BaAlSiH (P3m1), -2.4% biaxial strain in the (0001) plane by GW (G0W0 from LDA) (remark: doubtful: the step to a band edge, which was taken from another method's bands, may not hold here) => calculated energy band gap 1.24 eV
Al1 B1 Sb2, 2D sheet by PBEsol => in-plane ⟨Y2D⟩ 56.69 N/m
rhombohedral Al1 Fe3 O6 (R3), -1.6% uniaxial strain along [0001] by PBE => average lateral strain 0.414 %
orthorhombic Mg5 Se6 Zn1 (Cmmm) by MACE-MPA-0 (machine-learned potential) => G_Hill 40.82 GPa, E_Hill 100.7 GPa, νH 0.234, speed of sound (longitudinal, polycrystalline) 5.146 km s⁻¹, transverse acoustic velocity vT in polycrystalline form 3.033 km s⁻¹, ΘD (elastic) 365.0 K
HfZr2NbO8 (Pmm2), +3.6% biaxial strain in the (001) plane, other dimensions held by PET-OMat-S (machine-learned potential) => energy relative to the unstrained structure 47.24 meV atom⁻¹, mean in-plane stress σ∥ (positive = tensile) 17.23 GPa
tetragonal B2 Ba1 Ga2 (I4/mmm) by PET-OMat-S (machine-learned potential) (remark: without LO-TO splitting) => top zone-centre optical mode 401 cm-1
hexagonal Co2 Fe1 Pt1 (P-6m2) by PBEsol => direction-averaged ρλ 8.231 10⁻¹⁶ Ω m², ρ0λ within the basal plane 7.045 10⁻¹⁶ Ω m², product of resistivity and electron mean free path along the c direction 12.41 10⁻¹⁶ Ω m²
trigonal ordered ZnS0.5Se0.5 (P3m1), -0.5% biaxial strain in the (0001) plane by r2SCAN (remark: without LO-TO splitting) => top zone-centre optical mode 303 cm-1
rhombohedral Bi1 Sb1 Se4 Sn1 (R3m), +1% uniaxial strain along [0001] by PBEsol => density of electronic states g(E) within roughly 0.2 eV on either side of the Fermi level 0.322 states/eV per atom, energy relative to the unstrained structure 0.280 meV atom⁻¹, uniaxial tensile stress (negative in compression) 0.224 GPa
KLaTi2O6 (Amm2) by SevenNet-l3i5+D3(BJ) (machine-learned potential) (remark: doubtful: the cell is unstable against strain in DFT) => G_Hill 84.58 GPa, E_Hill 214.7 GPa, νH 0.269, speed of sound (longitudinal, polycrystalline) 7.229 km s⁻¹, transverse acoustic velocity vT in polycrystalline form 4.063 km s⁻¹, ΘD (elastic) 588.2 K
orthorhombic Ge1 Si1 Ta1 V1 (Pmmm) by PBE => crystallographic density Dx 9.116 g cm⁻³, mean nearest-neighbour distance 2.550 angstrom, a 3.413 angstrom, b-axis lattice constant 4.600 angstrom, unit-cell edge length c 7.719 angstrom, V-site bond length averaged over the 4 nearest neighbours 2.523 angstrom
monoclinic Hf1 Pt1 Se4 (P2/m) by PBE+D3(BJ) => E_form -0.76 eV atom⁻¹
SnSi3 (P-4m2), on the lattice of GeSi3 by GFN1-xTB (tight binding) => lowest zone-center optical phonon frequency (negative if imaginary) 28.99 cm-1
SrHfO3 (P4mm) by AM05 => electron effective mass m* 0.56 m₀
orthorhombic ordered PbZr0.5Ti0.5O3 (Pmm2), +1.2% biaxial strain in the (010) plane by LDA => volume 13.4 Å³/atom
monoclinic Co4 Fe3 Mn1 (Cm) by PBEsol => magnetic moment per atom 2.11 μB per atom
InGaSb2 (P3m1), +5.4% shear strain between [1-100] and [0001] by r2SCAN => energy relative to the unstrained structure 6.159 meV atom⁻¹, shear stress σs 1.149 GPa
NbCr4MoC6 (P-6m2) by PET-OMat-S (machine-learned potential) => bulk modulus B 333 GPa
CdZn3Te4 (Cm), at 12 GPa by HSE06@PBE => calculated energy band gap 1.54 eV
rhombohedral Bi1 Sb1 Te3 (R3m), at 4.5 GPa by r²SCAN+D3(BJ) => calculated energy band gap 0.00 eV
anatase titanium(IV) oxide, -3% biaxial strain in the (001) plane by CHGNet 0.3.0+D3(BJ) (machine-learned potential) => energy relative to the unstrained structure 15.31 meV atom⁻¹, mean in-plane stress σ∥ (positive = tensile) -6.878 GPa
nantokite (copper monochloride) by LDA => hole effective mass (harmonic mean over directions) 0.613 m₀, G_Hill 7.29 GPa, E_Hill 21.22 GPa, elastic constant C11 84.49 GPa, elastic constant C12 79.24 GPa; vs experimental value: hole mass 2 m_e (from emission band temperature shift, exciton-electron collision emission), shear modulus 8.9 GPa, Young's modulus 24.8 GPa, C11 47 GPa (sphalerite, 300 K), C12 36.3 GPa (sphalerite)
monoclinic ordered Mg0.2Zn0.8O (C2/m), -1% biaxial strain in the (001) plane by r2SCAN (remark: without LO-TO splitting) => top zone-centre optical mode 532 cm-1
L12 PtNi3, at 4 GPa by PET-OMat-S (machine-learned potential) => lowest zone-center optical phonon frequency (negative if imaginary) 156.3 cm-1